Calculations on Al4As2Se3 (space group Cc) with r2SCAN+rVV10 yield a volume of 24 Å³ per atom.
With r2SCAN+U, we obtain for GdNi3O6 (space group P21/c) a density of 6.09 g cm⁻³.
Calculations on Ba3Sb2P4 (space group P-1) with DFT (r2SCAN) yield a density of 4.72 g cm⁻³, a formation energy ΔE_cp relative to the most competing phases of 34 meV atom⁻¹, a cohesive energy (E_coh) of 3.69 eV/atom and a DOS(E_F) of 0.03 per eV per atom.
Calculations on ZrTaN3 (space group Cm) with DFT (r2SCAN) yield a formation enthalpy of -1.5 eV/atom.
With r2SCAN+U+rVV10, we obtain for CrSn2O6 (space group P-421m) a formation enthalpy of -2.0 eV/atom.
With r2SCAN+rVV10, we obtain for Pt17P22 (space group C2/c) (spin polarization neglected) a formation enthalpy of -0.6 eV/atom.
Calculations on VSI (space group Pnma) with r2SCAN+rVV10 yield a volume of 26 Å³ per atom.
With r2SCAN+U, we obtain for Na2FeRh3O7 (space group P63/mmc) a calculated electronic band gap of 0.7 eV.
With DFT (r2SCAN), we obtain for W3Re2B4C3 (space group P3m1) a shear modulus μ of 294.1 GPa and a modulus of elasticity in tension of 701 GPa.
Calculations on the (100) surface of Fe4Ir (space group I4/m) with DFT (r2SCAN) yield a vacuum work function of 4.2 eV.
With DFT (r2SCAN), we obtain for NiTh5N4 (space group R3m) a B_0 of 144 GPa.
Calculations on Mn2MoTc2F15 (space group Cc) with r2SCAN+U yield a shear modulus μ of 20 GPa and a modulus of elasticity in tension of 46 GPa.
With hybrid DFT (HSE06), we obtain for ScBeAlC2 (space group P3m1) a calculated electronic band gap of 1.0 eV.
Calculations on La8Fe4Ti4P3N12S (space group P4mm) with DFT (r2SCAN) yield a formation enthalpy of -1.5 eV/atom.
With r2SCAN+U, we obtain for Co2InAlO6 (space group P-1) a maximum local magnetic moment of 2.81 μB, a saturation magnetization of 0.00 T and an energetic preference for ferromagnetism over the lowest-lying alternative ordering of -60 meV per magnetic atom.
Calculations on the (210) surface of Cs2KEuF6 (space group Fm-3m) with r2SCAN+rVV10 yield a surface energy per unit area of 0.4 J/m2.
With DFT (r2SCAN), we obtain for SrZnSnSe4 (space group Pnnm) a volume of 28 Å³ per atom.
Calculations on ZnMn2WO6 (space group R3) with r2SCAN+U+rVV10 yield a total magnetic moment per atom of 0.0 μB/atom.
Calculations on Mn2GeO4 (space group I-42d) with hybrid DFT (HSE06) yield a maximum local magnetic moment of 4.09 μB, a saturation magnetization of 0.00 T and an energetic preference for ferromagnetism over the lowest-lying alternative ordering of -57 meV per magnetic atom.
Calculations on MgFeRuSi (space group F-43m) with DFT (r2SCAN) yield a maximum local magnetic moment of 2.10 μB, a saturation magnetization of 0.00 T, a spin polarization ratio at the Fermi energy (absolute value) of 0.00 % and an energetic preference for ferromagnetism over the lowest-lying alternative ordering of -52 meV per magnetic atom.
Calculations on the (10-1) surface of Li2Hf2IrPtAlSn (space group Cc) with DFT (r2SCAN) (remark: may be polar) yield a surface energy per unit area of 1.7 J/m2.
With DFT (r2SCAN), we obtain for the (211) surface of Li3TiN2 (space group Ia-3) a surface energy per unit area of 0.6 J/m2.
With r2SCAN+rVV10, we obtain for CoCu2GeAs3 (space group C2/m) a formation enthalpy of -0.1 eV/atom.
With r2SCAN+rVV10, we obtain for Bi3S5 (space group R-3m) (remark: the magnetic order is undecided) a maximum local magnetic moment of 0.17 μB, a saturation magnetization of 0.03 T, a spin polarization ratio at the Fermi energy (absolute value) of 44 % and an energetic preference for ferromagnetism over the lowest-lying alternative ordering of 0.0 meV per magnetic atom.